According to RPA@PBEsol on r²SCAN+rVV10 geometries, a bilayer of WSSe (Se-W-S from the bottom) on MoSSe (S-Mo-Se from the bottom) in AbA CaC stacking (sites lettered from the bottom, anions in capitals, strained to a common lattice) (remark: not checked against measurements; sensitive to the layer spacing, which this method didn't relax) has a ΔE relative to AbA BcB stacking of -0.65 meV per unit cell.